Simulation summary

## trigonal SrLaZn2Sb2 [P-3m1, No. 164]
r2SCAN results
ρ(300 K): 77.7 μΩ·cm

## tetragonal La4SnP [P4/mmm, No. 123]
PBEsol results
ρ(300 K): 58.6 μΩ·cm

## MgMo4AlC2 [P-6m2]
PBEsol results
ρ(300 K): 18.6 μΩ·cm

## orthorhombic SrRh2B2 [Fddd, No. 70]
r2SCAN results
ρ(300 K): 37.1 μΩ·cm